First-principles data

## freestanding (001)-oriented ZrO₂ thin film 6 cation layers thick, cut from the ferroelectric orthorhombic Pca2_1 phase, c polar, 53 Å² 1×2 cell, 2 × (OH⁻ on the P+ surface, H⁺ on the P− surface), 2 Sc replacing Zr in the outermost cation layer at P+, 1 oxygen vacancy per cell
r2SCAN+rVV10 results
remark: not checked against measurements; includes a lasting rearrangement of the host
solution energy (taking up bixbyite Sc2O3 and giving off monoclinic ZrO2): 0.037 eV per Sc